Simulation summary

compound	system	functional	remark	effective long-range hopping barrier with the deepest site as energy zero, charge +1 [eV]
interstitial H in non-crystalline In-Ga oxide of metal ratio In:Ga = 1:2	180-atom sample no. 2	HSE06 (relaxed in HSE06)	a learned potential made the glass; the activation energy is too high, to judge by measurements	1.19